Calculated properties

MS1 run on Sn₂Te₃ (tin telluride) [R3̄m] finished: electronic DOS in a window of about ±0.2 eV centered on the Fermi energy = 0.499 states/eV per atom
GAM run on EuH2C2O6 [Amm2], Si substituting for C (site 1 of 3), 1 in 8 finished: total spin magnetic moment of the cell = 24 μ_B, highest spin moment of any atom = 6.287 μ_B
PET-MAD-S 1.6 (machine-learned potential) run on Cd₂AgBSe₄ [I4̄] finished: average volume per atom = 24 A^3/atom
r²SCAN run on Zr₂TiN (zirconium titanium nitride) [P6₃/mmc], (112̄0) surface, 6.3 Å film finished: average nearest-neighbor distance ⟨d_NN⟩ = 2.318 Å, slab thickness between the outermost nuclei = 4.836 Å, minimum nearest-neighbour distance = 2.072 Å
WC run on cadmium indium oxide [I4₁/amd] finished: theoretical widest gap in the density of states around E_F = 0.927 eV, theoretical E_LUMO − E_HOMO = 0.927 eV
vdW-DF-cx run on Ta4MoS3Se7 [Cm] finished: electronic DOS in a window of about ±0.4 eV centered on the Fermi energy = 0.553 states/eV per atom
r²SCAN run on FePdSb₄ (iron palladium antimonide) [P2₁/c], (010) surface, 6.4 Å film (remark: doubtful: the cells may differ in a second way, such as a distortion that only some of them made, so their differences needn't come from the stated change) finished: electronic DOS in a window of about ±0.2 eV centered on the Fermi energy = 0.418 states/eV per atom
PET-OMAD-S+D3(BJ) (machine-learned potential) run on Cs₂TlCl₅ (cesium thallium chloride) [I4mm], (100) surface, 7.7 Å film finished: surface energy per unit area = 0.2 J m⁻²